Q: What does transition-state theory on r²SCAN+rVV10 give for tetrakis(dimethylamido)hafnium adsorbed on a full inhibitor layer of aniline (bound by aniline + OH* → C6H6N* + H2O; 4.6 per nm²) on OH-covered m-HfO2(-111) (terminal hydroxyls: 2.3 nm⁻², bridging hydroxyls: 2.3 nm⁻²) (A = 1.31 nm² per cell) (remark: not checked against measurements; with estimated vibrations)?
A: The log10 of the molecular desorption rate constant in s⁻¹ at 150 °C is 12.8.

Task: estimate the transition-state theory on optB88-vdW//r²SCAN+rVV10 result for tris(cyclopentadienyl)lanthanum adsorbed on bare TiN(100) (1.16 nm² cell) (remark: not checked against measurements).
Answer: k_B T² d ln k_des/dT for molecular desorption at 250 °C 1.19 eV, log10 of the molecular desorption rate constant in s⁻¹ at 150 °C 4.2, log10 of the molecular desorption rate constant in s⁻¹ at 250 °C 7.0, log10 of the molecular desorption rate constant in s⁻¹ at 350 °C 8.8 and log10 of the molecular desorption rate constant in s⁻¹ at 450 °C 10.1

Q: What does transition-state theory on optB88-vdW//r²SCAN+rVV10 give for MoF6 adsorbed on a full inhibitor layer of ethanol (bound by EtOH → C2H5O* + ½ H2; 6.7 per nm²) on bare tungsten(110) (A = 1.48 nm² per cell) (remark: not checked against measurements; it binds more strongly between the inhibitors; the adsorbed precursor is ionized, so this holds only at about one per cell; with estimated vibrations)?
A: The k_B T² d ln k_des/dT for molecular desorption at 400 °C is 1.66 eV, the log10 of the molecular desorption rate constant in s⁻¹ at 250 °C is -0.7, the log10 of the molecular desorption rate constant in s⁻¹ at 400 °C is 2.9 and the log10 of the molecular desorption rate constant in s⁻¹ at 550 °C is 5.1.

Task: estimate the transition-state theory on r²SCAN+rVV10 result for the reaction O-H* + RuCpEt(CO)2 → O-RuEt(CO)2* + CpH (RuCpEt(CO)2 = dicarbonyl(cyclopentadienyl)(ethyl)ruthenium) at a full inhibitor layer of acetic acid (bound by AcOH + OH* → C2H3O2* + H2O; 3.4 per nm²), less one molecule per cell, on amorphous SiO2 with 4.1 OH per nm² (1.45 nm² cell, gas at 10 Pa) (remark: not checked against measurements; one patch of a glass that a learned potential made; the slab has a lower form; with estimated vibrations).
Answer: log10 of the net rate per site in s⁻¹ at 150 °C, for this reaction in the absence of competing ones -11.0, log10 of the net rate per site in s⁻¹ at 250 °C, for this reaction in the absence of competing ones -9.0 and log10 of the net rate per site in s⁻¹ at 350 °C, for this reaction in the absence of competing ones -7.8